Calculated properties

formula	symmetry	system	functional	remark	result
VAu	No. 51	-	WC	-	density of states within about 0.2 eV of the Fermi energy 1.046 states/eV per atom; mean carrier speed at the Fermi energy 2.666 10⁵ m/s
ScYInGa	No. 99	-	rSCAN	-	density of states within about 0.2 eV of the Fermi energy 0.506 states/eV per atom; mean carrier speed at the Fermi energy 4.170 10⁵ m/s
AlB2-type ScZn2	-	-3% (0001) biaxial strain	OFR2	-	density of states within about 0.2 eV of the Fermi energy 0.580 states/eV per atom; mean carrier speed at the Fermi energy 5.155 10⁵ m/s; strain energy 22.92 meV per atom; average of the two in-plane principal stresses (tension taken as positive) -7.354 GPa
Heusler YCu2In	No. 225	-	WC	-	density of states within about 0.2 eV of the Fermi energy 0.356 states/eV per atom; mean carrier speed at the Fermi energy 6.730 10⁵ m/s
WMo3	No. 65	-	DFT-r2SCAN	-	density of states within about 0.2 eV of the Fermi energy 0.536 states/eV per atom; mean carrier speed at the Fermi energy 7.552 10⁵ m/s; Drude ħω_p (rms average over x, y and z) 8.093 eV; directionally averaged resistivity–mean free path product 6.946 10⁻¹⁶ Ω m²
SrLaAg2Ge2	P-3m1	-	DFT (LDA)	-	density of states within about 0.2 eV of the Fermi energy 0.685 states/eV per atom
SiGe7	No. 146	-	vdW-DF3-opt1	-	density of states within about 0.2 eV of the Fermi energy 0.207 states/eV per atom
IrPtSi	No. 216	-	r²SCAN+SOC	-	density of states within about 0.2 eV of the Fermi energy 0.297 states/eV per atom
YZn2Ge	P4/mmm	-	WC	-	density of states within about 0.2 eV of the Fermi energy 0.301 states/eV per atom; mean carrier speed at the Fermi energy 8.693 10⁵ m/s
Mo6CuAg	No. 200	-	DFT-PBEsol	-	density of states within about 0.2 eV of the Fermi energy 0.806 states/eV per atom; shear modulus (VRH average) 91.76 GPa; Young's modulus (Voigt–Reuss–Hill average) 245.1 GPa; C11 456.2 GPa; C12 144.3 GPa; C44 63.38 GPa
Au2CrO2	P-3m1	-0.5% biaxial strain in the (0001) plane	AM05	doubtful	density of states within about 0.2 eV of the Fermi energy 0.513 states/eV per atom
Ba2SnNbO6	No. 225	fixed Ba2SnBiO6 cell	DFT-HSE06	-	density of states within about 0.2 eV of the Fermi energy 0.154 states/eV per atom